compound & case & method & remark & wave number (harmonic) [cm-1] \\
\hline
low-cristobalite SiO$_{2}$(101) (single-silanol coverage: 4.9 nm⁻²) & band of the bend of OH bonded to Si (the highest in wavenumber of 3 such; one mode per cell) at the reacting site after the step O-H* + Si(nPr)(OMe)3 → O-Si(OMe)3* + C3H8, computational cell 1.6 nm² in area & PBEsol & such values missed their lab check in r2SCAN+rVV10; the product may have lower forms & 1052 \\
β-Si$_{3}$N$_{4}$(0001) with 6.0 NH$_{2}$/nm² and 6.0 NH/nm² & band of the umbrella of CH3 bonded to N (one mode per cell) at the reacting site after the step N-Hf(NH2)(NEtMe)2* + NH3 → N-Hf(NH2)2(NEtMe)* + HNEtMe (earlier: Hf(NEtMe)4 binds at N-H and loses NEtMe as HNEtMe, then NH3 replaces the grafted group's NEtMe with NH2, releasing HNEtMe), computational cell 1.5 nm² in area & rev-vdW-DF2 & such values missed their lab check in r2SCAN+rVV10; the product may have lower forms & 1398 \\